{"formula": "LiZnNO4", "sg": "I-4", "xc": "DFT (PBEsol)", "bulk modulus B [GPa]": 84}
{"formula": "monoclinic GaNbO4", "sg": "C2/m", "xc": "r2SCAN meta-GGA", "bulk modulus B [GPa]": 189}
{"formula": "triclinic MgIn2SeS3", "sg": "P1", "xc": "r2SCAN meta-GGA", "ΔHf [eV per atom]": -1.0}
{"formula": "Pt2Ge", "sg": "P63/mmc", "case": "on the lattice of Ni2Ge", "xc": "HSE06 hybrid DFT", "remark": "without LO-TO splitting", "highest optical phonon frequency at Γ [cm-1]": 370}
{"formula": "CaTlO6I", "sg": "P312", "xc": "CAM-B3LYP", "computed band-gap energy [eV]": 6.2}
{"formula": "La2Cr4SiGe3C2", "sg": "I4mm", "xc": "rev-vdW-DF2", "computed band-gap energy [eV]": 0.0}
{"formula": "CaGaH5", "sg": "P21", "case": "+2% biaxial strain in the (001) plane", "xc": "DFT (PBEsol)", "E_strain [meV per atom]": 2.070, "avg. in-plane stress (+ = tension) [GPa]": 1.615}
{"formula": "tetragonal NbVCu2Ge4", "sg": "P4mm", "xc": "r2SCAN meta-GGA", "volume per atom [A^3/atom]": 15}
{"formula": "In5P2AsSb2", "sg": "R3m", "xc": "MACE-MPA-0 (machine-learned potential)", "bulk modulus B [GPa]": 50}
{"formula": "tetragonal Ga2AlSb3", "sg": "I-4m2", "xc": "r2SCAN meta-GGA", "density ρ [g/cm³]": 5.058, "average distance from each atom to its closest neighbor [Å]": 2.662, "unit-cell edge length a [Å]": 4.352, "lattice parameter c [Å]": 18.43, "average distance from the Sb site to its 4 nearest neighbors [Å]": 2.664}
{"formula": "tetragonal Mg2NbPd3", "sg": "P4/mmm", "xc": "optB86b-vdW", "volume per atom [A^3/atom]": 16}
{"formula": "orthorhombic CdZn4Se4Te", "sg": "Imm2", "xc": "r²SCAN+rVV10", "volume per atom [A^3/atom]": 25}
{"formula": "cubic MgCd2Nd", "sg": "Fm-3m", "xc": "HSE06 hybrid DFT", "computed band-gap energy [eV]": 0.0}
{"formula": "Ta4AuIn3", "sg": "P4/mmm", "xc": "HSE06 hybrid DFT", "computed band-gap energy [eV]": 0.0}
{"formula": "tetragonal Pt2AuIn", "sg": "P4/mmm", "xc": "MACE-MPA-0 (machine-learned potential)", "bulk modulus B [GPa]": 170}
{"formula": "tetragonal LaZrBi", "sg": "P4/nmm", "xc": "rev-vdW-DF2", "mean density of states in a window of roughly ±0.4 eV centred on EF [states/eV per atom]": 0.984}
{"formula": "monoclinic Na5CuO4", "sg": "C2/m", "xc": "r2SCAN meta-GGA", "remark": "without LO-TO splitting", "highest optical phonon frequency at Γ [cm-1]": 531}
{"formula": "cubic MgY3O", "sg": "Pm-3m", "xc": "SCAN+rVV10", "ΔHf [eV per atom]": -1.4}
{"formula": "monoclinic MgCd2AsClI2", "sg": "Pm", "xc": "r2SCAN meta-GGA", "remark": "doubtful", "orientationally averaged effective hole mass (harmonic average) [m0]": 0.385}
{"formula": "monoclinic BiSbO4", "sg": "Cm", "xc": "DFT-LDA", "computed band-gap energy [eV]": 2.1}
{"formula": "ScHf2Ir3", "sg": "P4/mmm", "xc": "HISS", "remark": "without LO-TO splitting", "highest optical phonon frequency at Γ [cm-1]": 299}
{"formula": "orthorhombic Ni5In", "sg": "Cmmm", "xc": "optB88-vdW", "ΔHf [eV per atom]": 0.0}
{"formula": "tetragonal Sc6Zn2AlIn3", "sg": "I4mm", "xc": "r2SCAN meta-GGA", "volume per atom [A^3/atom]": 20}
{"formula": "tetragonal MgAuCu2", "sg": "I4/mmm", "xc": "DFT (PBEsol)", "intrinsic resistivity at 300 K [μΩ cm]": 4}
{"formula": "orthorhombic ScTiFe2Re2", "sg": "Imm2", "xc": "SOGGA", "net spin moment [μB/atom]": 0.4}
{"formula": "Pt2CuGa", "sg": "Cmmm", "xc": "optB86b-vdW", "volume per atom [A^3/atom]": 14}
{"formula": "orthorhombic Ti8PbGe3", "sg": "Imm2", "case": "under an applied pressure of 2.5 GPa", "xc": "DFT-LDA", "mean density of states in a window of roughly ±0.4 eV centred on EF [states/eV per atom]": 0.867}
{"formula": "tetragonal K2HfBrI5", "sg": "I4mm", "xc": "r²SCAN+SOC", "volume per atom [A^3/atom]": 42}
{"formula": "orthorhombic Ba2F5", "sg": "Ibam", "xc": "HSE12", "computed band-gap energy [eV]": 0.0}
{"formula": "orthorhombic Al4GaP4As", "sg": "Imm2", "xc": "HSE12s", "computed band-gap energy [eV]": 2.2}
{"formula": "eta-AuSn4", "sg": "Ccce", "case": "-0.8% (001) biaxial strain", "xc": "MACE-MPA-0 (machine-learned potential)", "lowest ω_opt(Γ) (< 0 if imaginary) [cm-1]": 13.71}
{"formula": "rhombohedral Pb4SSe2Te", "sg": "R3m", "case": "+1.5% (11-20) biaxial strain", "xc": "r2SCAN meta-GGA", "volume per atom [A^3/atom]": 31}